Calculated properties

At the HSE06 level, Sc on Hf's site next to W on Hf's site in HfZrO4 (space group Pc) (an ordered alloy, in its lowest form at each charge) (remark: not checked against measurements) shows a (-/0) acceptor level above the valence band of 3.66 eV, a pressure dependence of the (0/-1) level above EV, d(ET − EV)/dP of 13 meV/GPa and a rate of change with pressure of EC − ET for the (0/-1) level of -2 meV/GPa.
At the r2SCAN level, S on Si sites at the (211) twin boundary in C11b MoSi2 (Si substitutional site, 2.5 Å off the boundary plane, 1 solute/0.85 nm²) (remark: not checked against measurements) shows a ΔE_seg from a substitutional site in bulk MoSi2 (negative = attractive) of -0.22 eV.
According to ωB97M-V/SMD//B3LYP-D4, the first transition state in the aqueous cleavage of the Si-Ge bond of SiH(OH)2-GeH3 (a cluster model of SiGe) by F⁻ with NH4⁺ (3 further explicit waters, etchant at 1 mol/L, its parts already together, associative path; at this point: Si-F forms) has a Si(central)–Ge(leaving) Wiberg index of 0.90, a partial charge on the central Si from IAO population analysis of 1.29 e, a net atomic charge of the leaving Ge from IAO population analysis of 0.12 e and a Wiberg bond index (WBI) for the incipient Si–F bond of 0.19.
At the PBEsol level, diffusion of Zr along the Rh(111)–α-Al2O3(0001) coincidence boundary, Al2O3 being Al-terminated (3:1 surface unit cells, twist angle 30°, in-plane strain in Al2O3 of -2.2% and -2.2%) (remark: the same calculation in r2SCAN missed its lab check; an idealized interface; the cell's two interfaces act on each other across the thin layer) shows a ΔE_sub of Zr relative to the most stable Zr state there of 0.00 eV.
At the HSE06 ΔSCF on r²SCAN+rVV10 geometries level, a surface Mg atom (bonded to 5 O, and to C of the adsorbate; level with the adsorbate-free surface's top heavy atom) beside intact adsorbed hexafluoroacetylacetone (enol) on clean (100) surface of MgO (coverage 0.71 × 10¹⁴ cm⁻²) (remark: its lab check passed, but had no case like this; its calibration, in a metal, may not carry over; at best metastable, as a reacted form is lower; a bond of the surface opens) shows a binding energy Eb of the magnesium 2p3/2 level with respect to the vacuum level of the surface without adsorbates (calibrated to one measured line) of 53.71 eV.
At the r²SCAN-D4//ωB97X-D3(BJ) level, the YCl2 + CH3Cl abstraction channel of the gas-phase YCl3 + CH3 reaction (remark: the same calculation in ωB97M-V missed its lab check on transition metals' reaction enthalpies) shows a ΔrH(298 K) of 177.9 kJ mol⁻¹.
According to LAK ΔSCF on r²SCAN geometries, an In atom (with a share of the trapped electrons; neighbours O at 2.14, 2.20 and 2.21 Å; nearest metal Zn at 2.57 Å; 1.72 Å from the defect) at an O vacancy holding one H (charge -1; as H on metal; the missing O was bonded to 1 In, 1 Ga and 2 Zn; nearest metals In at 1.7 Å, Zn at 2.1 Å, Zn at 2.2 Å, Ga at 2.6 Å and Ga at 3.5 Å) in non-crystalline In–Ga–Zn oxide with [In]:[Ga]:[Zn] = 1:1:2 (remark: not checked against measurements; a learned potential made the glass; metals trap two of the electrons, and in HSE06 such forms are almost never as stable as charge +1; without the cell's charged background, about 0.2 eV higher per unit of positive charge) has a ΔEB(In 3d) with respect to the pristine-film In average of -0.16 eV.
According to TASK, nitrogen vacancy (V_N) in the vicinity of the HfO2/GaN(0001) interface (3.5 Å inside GaN from its N-polar (000-1) interface with HfO2 (interface 2), bonded to 4 Ga) (remark: one site in one model; a metastable level in HSE06; the same calculation in HSE06 missed its lab check) has a +3/+2 trap level above the GaN valence band edge of 0.34 eV, a +2/+1 trap level above the GaN valence band edge of 0.15 eV, a +1/0 trap level above the GaN valence band edge of 2.77 eV and a 0/-1 trap level above the GaN valence band edge of 2.54 eV.
According to HSE06 ΔSCF on r²SCAN+rVV10 geometries, a Si atom (in ClH2Si; bonded to 2 H and Cl, and to O of the surface) of the adsorbed product of the step O-H* + SiH2Cl2 → O-SiH2Cl* + HCl on hydroxylated w-ZnO(10-10), 3.0 OH_t + 3.0 OH_b + 3.0 H2O per nm² (coverage 0.75 × 10¹⁴ cm⁻²) (remark: not checked against measurements; the product may have lower forms) has a Si 2p3/2 BE shift relative to gas-phase SiH2Cl2 (Si bonded to 2 H and 2 Cl) of -2.25 eV.
According to CCSD(T)//ωB97X-D3(BJ), the gas-phase protolysis SiH3N(CH3)2 + CH3CH2OH → SiH2(N(CH3)2)(OCH2CH3) + H2 (remark: the same calculation in ωB97M-V missed its lab check on activation energies) has an enthalpy of activation at 298 K (singlet pathway, from separated reactants) of 112.5 kJ mol⁻¹.
According to r²SCAN molecular dynamics, the recoil ejection of O from the surface of Si0.5Ge0.5(100)-(2×1), with one H on each dimer atom, then modified (added O: 6.5 per nm²) (kick along the outward normal to the O atom, which has 1 O-Ge and 1 O-Si bonds to the surface and lies 1.23 Å below the highest atom, 1.22 nm² cell at 0 K, one trajectory after a recoil of 11.4 eV) has a normal component of the O kinetic energy after 66.72 fs of 0.25 eV and a normal component of the O kinetic energy after 98.32 fs of 0.17 eV.
According to ωB97X-D3(BJ), the gas-phase protolysis Pt(acac)2 + (CH3)3CNH2 → Pt((CH3)3CNH)(acac) + Hacac (Hacac: acetylacetone (enol), acac: acetylacetonate) has an interatomic distance R(Pt-N) of the newly created bond in the first product of 1.86 Å, a first-product Mayer bond order for the newly created Pt–N bond of 1.45, a Hirshfeld atomic charge of platinum in product 1 of 0.24 e, an interatomic distance R(H-O) of the newly created bond in the second product of 1.01 Å and a Mayer bond order (MBO) of the newly formed H–O bond in the second product of 0.86.